Compound  Symmetry  Functional  Remark  Highest zone-center phonon frequency [cm⁻¹]
TaNb3C2  Pmn21  DFT (PBEsol)  without LO-TO splitting  682
ordered MoS0.5Se0.5Te  C2/m  PET-MAD-S 1.6+D3(BJ) (machine-learned potential)  without LO-TO splitting  370
Ti3Pt2NiGe3  Imm2  MACE-MPA-0 (machine-learned potential)  without LO-TO splitting  256
IrPtTe6  R-3  PET-OMat-S (machine-learned potential)  without LO-TO splitting  182
Fe5Pt2PdNi2  Pmmm  DFT (PBEsol)  without LO-TO splitting  268
PdRhSe3  R-3  DFT (PBEsol)  without LO-TO splitting  242
MoCoNi  P3m1  EAM (force field)  without LO-TO splitting  244
Ta2Mo5  R-3m  MACE-MPA-0 (machine-learned potential)  without LO-TO splitting  231